Simulation summary

[r2SCAN+rVV10] a single Mo adatom on Cu(111) with Al in a quarter of its top layer (remark: the added element's arrangement is assumed): distance to the closest Cu atom at the energetically most favorable site = 2.57 Å, h_ad at the global-minimum site (zero at the clean surface's outermost atom) = 1.91 Å, Bader charge at the most stable site = 0.40 e, adatom local spin magnetic moment, magnitude, by Hirshfeld analysis at the energetically most favourable site = 4.02 μ_B